## gas-phase dissociative ionization e⁻ + WMe → W⁺ + CH3 + 2 e⁻
ωB97M-V//ωB97X-D3(BJ) results
remark: not checked against measurements
thermodynamic energy threshold E$_{thr}$ at 0 K: 10.28 eV

## dissociative electron capture by GeF(OH)$_{3}$ in the gas phase giving GeF(OH)$_{2}$ + OH⁻
PBE0-D3(BJ)//ωB97X-D3(BJ) results
remark: not checked against measurements
thermodynamic energy threshold E$_{thr}$ at 0 K: 2.68 eV

## IrO + Cl⁻ channel of DEA to gaseous IrOCl
PBE0-D3(BJ)//ωB97X-D3(BJ) results
remark: not checked against measurements; a ground state's spin is unsure
thermodynamic energy threshold E$_{thr}$ at 0 K: 0.47 eV

## electron-induced dipolar dissociation of gaseous ReO$_{2}$F$_{3}$ into O⁻ and ReOF$_{3}$⁺
r2SCAN-D4//ωB97X-D3(BJ) results
remark: not checked against measurements
thermodynamic energy threshold E$_{thr}$ at 0 K: 14.12 eV